Calculated properties

tetragonal Y2FeO4 (space group I4/mmm), at 6 GPa
functional: GGA-PBEsol
N(E) within ~0.2 eV of EF: 0.267 states/eV per atom
near-EF spin polarization: -66.50 %
max. atomic spin moment ms: 2.232 Bohr magnetons

orthorhombic RuNiPt5Al (space group Pmm2)
functional: GGA-PBEsol
N(E) within ~0.2 eV of EF: 1.314 states/eV per atom

tetragonal Pt4Cd3Al (space group I4/mmm)
functional: HSE
N(E) within ~0.2 eV of EF: 0.199 states/eV per atom
shear modulus (VRH average): 58.14 GPa
polycrystalline Young's modulus (Hill): 155.9 GPa
c11: 214.5 GPa
c12: 134.2 GPa
c13: 137.1 GPa

tetragonal Y2CoNi (space group P4/mmm)
functional: LDA (VWN)
N(E) within ~0.2 eV of EF: 0.704 states/eV per atom
Fermi velocity averaged over the Fermi surface: 3.983 10⁵ m/s
near-EF spin polarization: -7.01 %
max. atomic spin moment ms: 0.546 Bohr magnetons

NbS (space group I41md)
functional: rSCAN
N(E) within ~0.2 eV of EF: 0.545 states/eV per atom
Fermi velocity averaged over the Fermi surface: 4.723 10⁵ m/s

tetragonal Fe6InSb (space group P4/mmm), +2.4% (001) biaxial strain
functional: r²SCAN
N(E) within ~0.2 eV of EF: 0.417 states/eV per atom
near-EF spin polarization: -25.06 %
max. atomic spin moment ms: 2.876 Bohr magnetons
orbital magnetic moment of the most magnetic element: 0.060 Bohr magnetons
strain-induced change in total energy: 6.546 meV/atom
mean in-plane stress (negative in compression): 2.685 GPa

tetragonal WCo6 (space group I4/mmm)
functional: GGA-PBEsol
remark: doubtful
N(E) within ~0.2 eV of EF: 1.161 states/eV per atom

tetragonal MnRu2PtNi4 (space group P4/mmm)
functional: PBEsol+SOC
N(E) within ~0.2 eV of EF: 1.463 states/eV per atom
max. atomic spin moment ms: 2.576 Bohr magnetons
maximum magnitude of the site-projected orbital moment: 0.043 Bohr magnetons